We ran rev-vdW-DF2 on the $\mathrm{Bi_{Ge}}$[0] defect in GeBiSbS$_4$ (space group R3m, no. 160) (28-atom cell) and found that its calculated largest energy gap near the Fermi level is 0.200 eV and its calculated electronic gap between occupied and empty levels is 0.000 eV.
We ran r²SCAN on a (110)-oriented surface of tiemannite (HgSe) (17.4 Å film) and found that its electron affinity χ is 5.16 eV.
When In4GaAs3Sb2 (space group Cm) is calculated with PBE, the mixing energy relative to In$_5$As$_3$Sb$_2$ and Ga$_5$As$_3$Sb$_2$ in the Cm structure is 11.94 meV per atom.
When a (11$\bar{2}$0)-oriented surface of InGaNAs (space group R3m, no. 160) (3.8 Å film) is calculated with r²SCAN, the electron affinity χ is 3.58 eV.
We ran PBE+D3 on LiAlS$_2$ (lithium aluminum sulfide) (space group R3m, no. 160) and found that its calculated smallest direct gap is 1.587 eV.
When a (001)-oriented surface of Ta$_2$TiC$_3$ (tantalum titanium carbide) (space group Immm, no. 71) (4.7 Å film) is calculated with r²SCAN, the density of states N(E) averaged over approximately E$_F$ ± 0.2 eV is 0.645 states/eV per atom.
We ran HSE06 on rutile TiO$_2$ (space group P4$_2$/mnm, no. 136) and found that its calculated energy band gap is 3.39 eV. Experiment gives TiO2 (P42/mnm) a band gap of 3.0 eV (rutile, direct).
We ran LDA on Ni2AlAs (space group Pmn21) (under -0.8% of biaxial strain in the (001) plane (on the ordered crystal's own axes)) and found that its density of states N(E) averaged over approximately E$_F$ ± 0.4 eV is 0.355 states/eV per atom.
We ran PW91 on PtNiGeSi (space group P2$_1$/m, no. 11) and found that its calculated energy band gap is 0.00 eV.
We ran RPBE+U on a (010)-cut slab of TiSnO$_4$ (titanium tin oxide) (about 10 Å thick ({110} on the underlying tetragonal axes)) and found that its electron affinity χ is 5.36 eV.
When a (11$\bar{2}$0)-oriented surface of InGaS$_3$ (indium gallium sulfide) (space group R3c, no. 161) (12.7 Å film) is calculated with r²SCAN (remark: doubtful: the cells may differ in a second way, such as a distortion that only some of them made, so their differences needn't come from the stated change), the VBM depth below vacuum is 6.93 eV.
We ran r²SCAN on the $\mathrm{V_{Te}}$[0] defect in CdHg$_3$Te$_4$ (cadmium mercury telluride) (space group P$\bar{4}$3m, no. 215) (32-atom cell, from the pure elements) (remark: doubtful) and found that its formation enthalpy is 2.22 eV.
When the $\mathrm{P_{Se}}$ defect in RbCa$_2$AsSe (space group I$\bar{4}$m2, no. 119) (1 in 5) is calculated with PBE, the M$_{tot}$ per cell is 1 Bohr magnetons and the maximum local spin moment is 0.384 Bohr magnetons.
When the $\mathrm{V_{As}}$[0] defect in Al$_4$AsSb$_3$ (space group Cm, no. 8) (32-atom cell) is calculated with revTPSS (remark: doubtful: the moment doesn't fit the electron count, so bands are partly filled on this k-mesh), the calculated electronic gap between occupied and empty levels is 0.000 eV.
We ran HSE06@PBE on Se substituting for S in ZnGaPS (space group R3m) (1 in 7) and found that its calculated largest energy gap near the Fermi level is 2.711 eV and its calculated electronic gap between occupied and empty levels is 2.711 eV.
We ran PBE+D3(BJ) on a sheet of PtAsBr (space group P3m1) (2 layers) and found that its cleaving energy is 0.47 J/m^2.